DFT results

Crystal  Space group  System  Method  Remark  Result
reaction CuH* + H* → Cu* + H2* on Al/Cu-terminated η2-CuAl(001) (axes b < c < a)  -  -  optB88-vdW//rev-vdW-DF2  the same calculation in rev-vdW-DF2 missed its lab check; the saddle is only one stage's, and another may be higher; a lower minimum lies just before the saddle; DFT didn't follow the whole path  E_act vs. separately adsorbed reactants 1.01 eV
tetragonal Ru2Al3  I4/mmm  Cu dissolved, chemical potentials bounded by the elemental phases or spontaneous vacancy formation, competing compounds not considered  DFT (r2SCAN)  this method missed its lab check; this route is in doubt  equilibrium activation energy Q for diffusion via Ru vacancies in the Ru-rich limit, measured from its lowest-energy site 6.30 eV; equilibrium activation energy for diffusion by the Al vacancy mechanism, relative to its most stable site (Ru-rich limit) 2.91 eV; equilibrium activation energy for diffusion by the Ru vacancy mechanism, relative to its most stable site (Al-rich limit) 3.73 eV; equilibrium activation energy Q for diffusion via Al vacancies in the Al-rich limit, measured from its lowest-energy site 6.73 eV
aqueous-phase hydrolysis of the Si-Ge linkage by water in the Si(OH)2F-GeH3 cluster representing SiGe  -  associative mechanism, in pure water, 3 extra water molecules treated explicitly  r2SCAN-D4/SMD//B3LYP-D4  this method missed its lab check  complexation free energy at 25 °C (reactant complex minus separated reactants) 3.3 kJ mol⁻¹; Gibbs energy change at 25 °C on going from the separated reactants to transition state 1 (Si-O formation accompanied by 2 H transfers) 49.6 kJ mol⁻¹; Gibbs free energy of the first intermediate (adduct) relative to the separated reactants at 25 °C 39.8 kJ mol⁻¹; Gibbs free energy change ΔG on going from the separated reactants to the second TS (Si–Ge scission) at 25 °C 60.5 kJ mol⁻¹; relative Gibbs energy ΔG of INT2 (bond cleaved, incoming group bound to the central atom, 25 °C, separated reactants as zero) 30.9 kJ mol⁻¹; relative Gibbs energy of the third transition state (hydrogen transfer, 25 °C, separated reactants = 0) 32.8 kJ mol⁻¹
monoclinic ZrO2  P21/c  Ti on Zr's site next to interstitial F, charge -1, atom: Ti with 7 O at 1.86 to 2.56 Å, part of the defect  DFT (r2SCAN)  -  Ti Bader charge q (ground state) 2.29 e